Simulation summary

Q: What does MACE-MPA-0 (machine-learned potential) give for SnSi (F$\bar{4}$3m)?
A: The Debye temperature derived from elastic moduli is 268.3 K.

Q: What does DFT-PBE give for a substitutional Ti impurity at the Ga site (site 2 of 2) in GaAl$_{2}$N$_{3}$ (Cm) (substitution level 1/6)?
A: The total magnetization of the cell is 0.925 Bohr magnetons and the maximum local spin moment is 0.719 Bohr magnetons.

Q: What does PBE+D4 give for a (110)-oriented zinc-blende CdSe surface (F$\bar{4}$3m) (4.3 Å thick film)?
A: The specific surface energy is 0.38 J/m².

Q: What does DFT-PBE give for a (100)-oriented orthorhombic PdGe surface (8.8 Å thick film)?
A: The average nearest-neighbor distance ⟨d$_{NN}$⟩ is 2.516 angstrom, the z$_{max}$ − z$_{min}$ of the slab's atomic positions is 7.836 angstrom and the shortest interatomic distance is 2.476 angstrom.

Q: What does PET-MAD-S 1.6 (machine-learned potential) give for KRbY2Cd2As4 (Cm)?
A: The arithmetic mean of the Voigt and Reuss shear moduli is 26.06 GPa, the E$_{Hill}$ is 65.91 GPa, the highest phonon frequency at q = 0 for the cell used in the calculation is 214.7 cm-1 and the energy relative to the composition-weighted average of RbYCdAs$_{2}$ and KYCdAs$_{2}$ in their Cmc21 forms is 0.648 meV/atom.

Q: What does DFT-PBEsol give for neutral Ti on the Pb site in Pb$_{2}$TiNbO$_{6}$ (P4/mmm) (30-atom simulation cell)?
A: The density of states within about 0.4 eV of the Fermi energy is 0.298 states/eV per atom, the spin polarisation near the Fermi level is -1.67 % and the total magnetization of the cell is 1.183 Bohr magnetons.

Task: estimate the DFT-HSE06 result for a two-dimensional structure of BiSbSe$_{2}$Te (R3m) (2-layer-thick film) (remark: doubtful).
Answer: IP 5.85 eV

Task: estimate the DFT-PBE result for a (110)-oriented MgLuLi$_{2}$ surface (Fm$\bar{3}$m) (10.0 Å thick film).
Answer: average nearest-neighbor distance ⟨d$_{NN}$⟩ 2.988 angstrom, z$_{max}$ − z$_{min}$ of the slab's atomic positions 8.673 angstrom and shortest interatomic distance 2.863 angstrom